{"formula": "bare (111)-oriented platinum surface", "case": "surface Pt atom (bonded to H and 9 Pt; level with the adsorbate-free surface's top heavy atom; one of 2 alike) beside reacted SiH(NMe2)3 (split into C6H18N3Si (on Pt) and H (on Pt)), adsorbate coverage of 0.94 per nm²", "xc": "r2SCAN on r2SCAN+rVV10 geometries", "remark": "other products may be lower", "initial-state Bader charge of Pt (no core hole) [e]": -0.05, "Bader charge of Pt with the core hole (hole charge included) [e]": 0.02}